## IrAl in Pm-3m, interstitial P, under 1 bar of P2, if no compound forms
r2SCAN+rVV10 on rescaled r2SCAN geometries results
remark: not checked against measurements; the real crystal is probably full of vacancies, unlike this ideal one; the small cell strains the interstitial, raising its energy
log10 of the equilibrium concentration of dissolved P in atoms per host atom at 100 °C: -84.7
log10 of the equilibrium concentration of dissolved P in atoms per host atom at 400 °C: -48.9
log10 of the equilibrium concentration of dissolved P in atoms per host atom at 800 °C: -32.2

## reaction H2* → 2 H* on Si-terminated tetragonal MoSi2(112) precovered with 3.2 CH per nm², in-plane cell area 1.24 nm²
harmonic transition-state theory on RPBE//rev-vdW-DF2 results
remark: the surface itself rearranges
log10 k_f(200 °C) in s⁻¹: 4.0
log10 k_f(300 °C) in s⁻¹: 5.1
log10 k_f(400 °C) in s⁻¹: 5.8
log10 of the backward rate constant in site⁻¹ s⁻¹ at 300 °C and unit coverages: -3.0
log₁₀ of the reaction probability per gas-surface collision at 300 °C, without blocking by the layer: -7.7

## single Co atom on freestanding monolayer h-BN with a divacancy, at the relaxed adatom position
r2SCAN+rVV10 results
Bader effective charge of Co, positive for electron loss: 0.84 e
site-projected moment of Co (Hirshfeld scheme): 2.38 Bohr magnetons
total magnetic moment: 3 Bohr magnetons
nearest-neighbour Co–N distance: 1.86 Å
nearest-neighbour Co–B distance: 2.13 Å

## fluorinated (10-10)-oriented wurtzite ZnO, fluorine areal density 11.9×10¹⁴ cm⁻², ligand transfer F* + Al(C2H5)3 → C2H5* + AlF(C2H5)2, which hands C2H5 to a top Zn atom (originally bonded to 4 F and 1 O), surface area of 1.34 nm² per cell
r2SCAN+rVV10 results
remark: the surface is metastable, as it has a lower form
zero-point energy correction to the transition-state energy, relative to the separated reactants: 0.01 eV
ZPE(separated products) − ZPE(separated reactants): -0.01 eV

## gas-phase reaction Ir(EtCp)(chd) + NH3 → Ir(NH2)(chd) + EtCpH, chd: 1,3-cyclohexadiene
ωB97M-V//PBE0-D3(BJ) results
remark: not checked against measurements
heat of reaction at 298 K (ΔH, negative if exothermic): 203.4 kJ mol⁻¹
free energy change ΔG for the reaction at 298 K, 1 bar: 189 kJ mol⁻¹
free energy change ΔG for the reaction at 500 K, 1 bar: 178 kJ mol⁻¹
free energy change ΔG for the reaction at 700 K, 1 bar: 167 kJ mol⁻¹

## BH3 on the bare NiAl(110) surface, associative (non-dissociative) adsorption at 1.08 nm⁻²
vdW-DF2 results
shortest B_ads–Ni_surf bond distance: 2.25 Å

## gaseous CH2SiMe3, name: trimethylsilylmethyl radical
binary-encounter-Bethe (BEB) theory on Hartree-Fock orbitals with an ωB97M-V threshold results
total electron ionization (EI) cross-section maximum: 14.6 Å²

## F_O in a-Ga2O3, O site, d(Ga–O) = 1.83, 1.91, 1.92 Å in the defect-free cell
DFT-HSE06 results
remark: a learned potential made the glass; not checked against measurements; one site in one model
incorporation energy of ½F2 into the O vacancy (initial charge 0, final charge +1, Fermi energy at the CBM, negative if exothermic): -3.39 eV
incorporation energy of ½F2 into the O vacancy (initial charge +2, final charge +1, Fermi energy at the CBM, negative if exothermic): -4.75 eV

## HI adsorbed at the bare (100) face of cubic TaN, distorted, associative (non-dissociative) adsorption at 0.65 nm⁻²
vdW-DF2 results
remark: the thin slab distorts; the surface is metastable, as it has a lower form; at best metastable, as a reacted form is lower in r2SCAN+rVV10
shortest I_ads–Ta_surf bond distance: 3.25 Å

## cubic diamond (carbon), native C interstitial adjacent to O at a substitutional site (C_i–O_C), lowest-energy configuration for each charge state
DFT-HSE06 results
ΔE_f (q = 0) at a hydrostatic volume change ΔV/V_0 = -1.5%: 429 meV
ΔE_f (q = 0) at a hydrostatic volume change ΔV/V_0 = +1.5%: -418 meV
E_f(ε) − E_f(0) for charge state q = 0, biaxial strain ε = -2% in the (001) plane, most favorable orientation: 1025 meV
E_f(ε) − E_f(0) for charge state q = 0, biaxial strain ε = +2% in the (001) plane, most favorable orientation: -965 meV
E_form(ε = -1%) − E_form(ε = 0), uniaxial σ ∥ [110], q = 0, lowest-energy orientation: 39 meV
E_form(ε = +1%) − E_form(ε = 0), uniaxial σ ∥ [110], q = 0, lowest-energy orientation: -445 meV

## InGaZnO4 in the amorphous phase, Zn atom (bonded to 4 O; 3.66 Å from the defect) at an O vacancy holding one H (charge +1; as H on metal; the missing O was bonded to 3 In and 1 Ga; nearest metals In at 2.2 Å, Ga at 2.3 Å, In at 2.3 Å, In at 2.7 Å and Ga at 3.6 Å)
HSE06 on r2SCAN geometries results
remark: such values missed their lab check; a learned potential made the glass
⁶⁷Zn quadrupolar coupling constant C_Q: 17.8 MHz

## a-SiO2 with an OH site density of 4.1 sites/nm², tricarbonyl(trimethylenemethane)ruthenium adsorbed on a full inhibitor layer of HCOOH (bound by HCOOH + OH* → CHO2* + H2O; 4.1 per nm²), A = 1.45 nm² per cell
ωB97M-V//r2SCAN+rVV10 results
remark: not checked against measurements; one patch of a glass that a learned potential made; the slab has a lower form
molecular adsorption energy, E(surface + molecule) − E(surface) − E(molecule): -0.57 eV